Simulation summary

Li on Al's site next to Sc on Al's site in wurtzite AlN [P63mc] (charge -1, spin 1/2, about Cs symmetry, nucleus: N with 3 Al at 1.82 to 1.85 Å and 1 Li at 1.95 Å, 3.21 Å from the atom with the most spin, mean of 2 alike) was studied in PBEsol on HSE06 geometries, where its isotropic ¹⁴N hfcc equals 4.16 MHz, its ¹⁴N anisotropic hyperfine constant b (A∥ = a + 2b) equals 4.71 MHz and its net unpaired spin inside the atomic Voronoi polyhedron equals 0.098 electrons.